Computed values

Ruddlesden–Popper (RP) compound Sr2TiO4, film with -0.5% equibiaxial strain in the (001) plane, I4/mmm symmetry, Ruddlesden-Popper prototype cell axes, a ≤ b by DFT (LDA) (remark: the same calculation in PBEsol on the r2SCAN+rVV10 structure missed its lab check) -> optical permittivity along a 5.16, optical permittivity along b 5.16, optical permittivity along c 4.84
wurtzite GaN co-doped with Ca (8.33% of cation sites) and Zr (8.33% of cation sites), single-domain (0001) epitaxial film, -2% biaxial strain, alloy modeled by one Ga40Ca4Zr4N48 SQS by DFT-r2SCAN (remark: not checked against measurements) -> elastic constant C11 317 GPa, elastic constant C12 151 GPa, elastic constant C13 114 GPa, elastic constant C33 331 GPa, elastic constant C44 72 GPa
a-Ga2O3, O atom (neighbours Ga at 1.88 Å (which has 4 O), Ga at 1.89 Å (4 O), Ga at 1.95 Å (5 O); 1.97 Å from the defect) at an O vacancy (charge +2; the missing O was bonded to 2 Ga; nearest metals Ga at 2.4 Å, Ga at 2.7 Å, Ga at 3.0 Å, Ga at 3.3 Å and Ga at 3.5 Å), broadened by 1 eV, energy scale aligned to the experimental peak of ZnO by r2SCAN with half a core hole (remark: such values missed their lab check; a learned potential made the glass) -> onset of the O K-edge absorption (where the cross-section reaches 0.25 Mb) 533.03 eV, centroid of the O K-edge absorption (over 528 to 548 eV) 539.41 eV, peak energy of the O K-edge absorption (1st of 3 peaks) 534.6 eV, peak energy of the O K-edge absorption (2nd of 3 peaks) 539.5 eV, peak energy of the O K-edge absorption (3rd of 3 peaks) 543.6 eV
Mo(NH2)(HF) on β-Mo2N(001) with both Mo and N atoms in the terminating layer by rev-vdW-DF2 (remark: some starts fell apart, so it may be short-lived) -> shortest bond from adsorbate Mo to surface Mo 2.27 Å, shortest bond from adsorbate N to surface Mo 2.17 Å, Mo-F bond length within the adsorbate 2.36 Å, F-H bond length within the adsorbate 0.99 Å, Mo-N bond length within the adsorbate 2.10 Å, N-H bond length within the adsorbate 1.03 Å
hydrogenated amorphous silicon, with 10% H (modelled as H12Si108), reaction Si-Si + HF → Si-F + H-Si of one molecule with one Si-Si bond, at one 2.49 Å bond picked for a low transition state, with the attacked Si bonded to 4 Si, and the leaving Si to 4 Si at angles of 82°, 111° and 132° to the bond by rev-vdW-DF2 on r2SCAN+rVV10 geometries (remark: not checked against measurements; a learned potential made the glass; some cells of the glass have a lower form) -> energy of the molecule beside the bond before it reacts (relative to the free gas and the empty glass) -0.17 eV
Al3Sc (scandium trialuminide) in Pm-3m, self-supporting film (orientation (111), thickness 0.71 nm), slab of 3 atomic layers, ordered H adlayer (3.5 atoms/nm²) on the top surface by DFT-r2SCAN (remark: not checked against measurements) -> adsorption energy per H atom (against ½ H2, negative if bound, without zero-point energy) -0.44 eV
decomposition of the AlF adsorbate to Al and F adatoms on tungsten (110) by RPBE//rev-vdW-DF2 (remark: this method puts whole depositions too far uphill) -> reaction energy (each species adsorbed separately) 1.05 eV
polar orthorhombic ZrO2 (space group 29) with cation-site Sc at 6.25% and compensating O vacancies on 1.56% of the O sublattice, (111) film, -1% biaxial strain, Zr30Sc2O63 SQS cell, homogeneous polarization switching via the tetragonal phase by DFT (LDA) (remark: not checked against measurements) -> energy of the reversed state relative to the start, with the dopants left in place 2.3 meV per formula unit, spontaneous polarization (half the charge switched along c) 53.5 μC/cm²
antiparallel SnS2/GaSe heterobilayer with AbbA CbA stacking (SnS2 on top), stacking notation starts at the bottom, capitals mark anions, common in-plane lattice imposed on the layers by optB86b-vdW (remark: not checked against measurements) -> electrostatic potential step (vacuum above minus below) -130.8 mV, interlayer shear mode of rigid layers 17.6 cm-1, interlayer breathing mode of rigid layers 28.1 cm-1
the gas-phase dissociative ionization e⁻ + HfF4(AsH3) → HfF4⁺ + AsH3 + 2 e⁻ by ωB97M-V//ωB97X-D3(BJ) (remark: not checked against measurements) -> thermochemical threshold energy at 0 K 14.35 eV
MoF2Cl → MoFCl + F (gas phase) by ωB97M-V//ωB97X-D3(BJ) (remark: not checked against measurements) -> bond dissociation energy at 0 K 5.33 eV
h-BN-like bulk AlN (layers kept flat) with 8.33 cat.% La filling consecutive basal planes one at a time, relaxed lattice, Al44La4N48 simulation cell by HSE06 on r2SCAN+rVV10 geometries (remark: this method missed its lab check) -> calculated band gap (counting any defect levels) 3.16 eV